Formula	Space group	Method	Remark	Average electron speed at the Fermi level [10⁵ m/s]
orthorhombic Ag3In	No. 25	DFT (LDA)	doubtful: the cells may differ in a second way, such as a distortion that only some of them made, so their differences needn't come from the stated change	10.38